r2SCAN+SOC gives AlNi2Nb (P6_3/mmc) a DOS within ~0.4 eV of EF of 0.522 states/eV per atom.
r2SCAN+SOC predicts that IrCa6Sr2 (Fm-3m) has a DOS within ~0.4 eV of EF of 0.877 states/eV per atom.
DFT-HSE06 predicts that S on the N site in In5N2As3 (Cm) (1 in 6) has a DOS within ~0.4 eV of EF of 0.100 states/eV per atom.
DFT-PBEsol predicts that GaCoCuO4 (Imma) (remark: not the ground state) has a DOS within ~0.4 eV of EF of 0.622 states/eV per atom, a spin polarization P close to the Fermi level of -3.55 % and a maximum atom-resolved spin moment of 2.376 μB.
DFT (LDA) predicts that Si on the P site (next to 1 Al and 3 Ga) in Al3Ga2N3P2 (R3m) (1 in 8) has a DOS within ~0.4 eV of EF of 0.115 states/eV per atom.
HSE12s gives Au2Nb (P6/mmm) a DOS within ~0.4 eV of EF of 0.264 states/eV per atom.
DFT-HSE06 gives a neutral Pt-on-Ge antisite (next to 2 Pt and 4 W) in WPt2Ge3 (Pmc21) (24-atom cell) a DOS within ~0.4 eV of EF of 0.291 states/eV per atom.
DFT-PBEsol gives Rh substituting for Ir (13-fold site) in Ir3Si (I4/mcm) (4.17% Rh) a DOS within ~0.4 eV of EF of 0.595 states/eV per atom.
optB88-vdW predicts that AgPt9Y2 (P4/mmm) has a DOS within ~0.4 eV of EF of 0.780 states/eV per atom.
r2SCAN+SOC predicts that Lu substituting for Sc in BaScAu (P4/nmm) (1 in 8) has a DOS within ~0.4 eV of EF of 1.179 states/eV per atom.
OFR2 gives Ta on the Nb site in NbRb2Cl6 (Fm-3m) (1 in 4) a DOS within ~0.4 eV of EF of 0.800 states/eV per atom.
DFT-r2SCAN gives Ta on the Zr site (next to 1 B and 5 N) in Zr5BN4 (I4/m) (1 in 15) a DOS within ~0.4 eV of EF of 0.283 states/eV per atom.
DFT-PBEsol predicts that Al on the Ni site in NiGdP (P6_3/mmc) (1 in 12) has a DOS within ~0.4 eV of EF of 0.506 states/eV per atom, a spin polarization P close to the Fermi level of 3.32 %, a net spin magnetic moment per cell of 86.14 μB and a maximum atom-resolved spin moment of 7.029 μB.
DFT-HSE06 predicts that Mo5WC3 (Cm) has a DOS within ~0.4 eV of EF of 0.424 states/eV per atom.
DFT-PBEsol predicts that Pb substituting for Al (11-fold site) in Fe5Al8 (I-43m) (1 in 16) has a DOS within ~0.4 eV of EF of 0.584 states/eV per atom, a spin polarization P close to the Fermi level of -50.25 %, a net spin magnetic moment per cell of 14.53 μB and a maximum atom-resolved spin moment of 1.969 μB.
DFT (LDA) predicts that the neutral O vacancy (site 1 of 3) in Ti4O (Pmmm) (30-atom cell) (remark: doubtful: the average over energy may be far from the value at the Fermi level itself, and can even change the other way) has a DOS within ~0.4 eV of EF of 0.818 states/eV per atom.
TM predicts that Fe substituting for Ta in 2H-TaSe2 (P63/mmc) (1 in 8) has a DOS within ~0.4 eV of EF of 0.488 states/eV per atom, a spin polarization P close to the Fermi level of 0.82 %, a net spin magnetic moment per cell of 0.698 μB and a maximum atom-resolved spin moment of 0.216 μB.
DFT-HSE06 gives Hg on the Al site in Al2Mo3C (P4_132) (1 in 8) a DOS within ~0.4 eV of EF of 0.460 states/eV per atom.
DFT-PBEsol gives Co3Si (Pm-3m) a DOS within ~0.4 eV of EF of 1.455 states/eV per atom, a spin polarization P close to the Fermi level of -26.38 % and a maximum atom-resolved spin moment of 0.389 μB.
DFT-PBEsol gives the neutral Zn vacancy (site 1 of 4) in Zn8ScMg3 (P3m1) (36-atom cell) a DOS within ~0.4 eV of EF of 0.357 states/eV per atom.
DFT-PBEsol predicts that GaIn2Mg3 (Cmmm) has a DOS within ~0.4 eV of EF of 0.374 states/eV per atom.
SOGGA predicts that a neutral Ga vacancy in Sc2CuGa2 (P4/mbm) (30-atom cell) has a DOS within ~0.4 eV of EF of 0.681 states/eV per atom.
optB88-vdW gives Si on the S site in 1T-NbS2 (12.5% Si) a DOS within ~0.4 eV of EF of 0.512 states/eV per atom.
SOGGA11 predicts that ZnV8 (I4/mmm) has a DOS within ~0.4 eV of EF of 1.278 states/eV per atom.